Formula & System & Theory & Remark & Result \\
\hline
near-interfacial V_O in an amorphous La$_{2}$O$_{3}$/HfO$_{2}$ bilayer, both layers amorphous & distance to interface 2 = 2.2 Å, in a-HfO$_{2}$, Hf coordination number 4 & HSE06 hybrid DFT & one site in one model; this method missed its lab check & isotropic Hf-177 hyperfine coupling constant of the atom with the largest spin density, charge state +1 55.1 MHz \\
O-deficient site (V_O) with 2 H added, close to the monoclinic HfO$_{2}$(001)/a-SiO$_{2}$ interface & within monoclinic HfO$_{2}$, 2.5 Å away from interface no. 1 & HSE06 hybrid DFT & one site in one model; this method missed its lab check & isotropic Hf-177 hyperfine coupling constant of the atom with the largest spin density, charge state -1 184.4 MHz \\